At the r²SCAN+SOC level, the (110) face of CuLaRhY (F-43m) (t_film = 4.9 Å) (remark: doubtful) shows an electronic DOS in a window of about ±0.2 eV centered on the Fermi energy of 0.824 states/eV per atom.
At the DFT-PBEsol level, the (110) face of CoRh (P4mm) (t_film = 7.4 Å) shows an electronic DOS in a window of about ±0.2 eV centered on the Fermi energy of 1.661 states/eV per atom, a spin polarization near EF of -18.91 % and a highest spin magnetic moment among all atomic sites of 1.898 Bohr magnetons.